First-principles data

PBE0 predicts that Cu₂BaS₂ (No. 139) (+0.75% uniaxial strain along [110]) has a theoretical smallest direct gap of 1.617 eV. As measured, unstrained Cu2BaS2 (α, Pnma) has a band gap of 2.3 eV.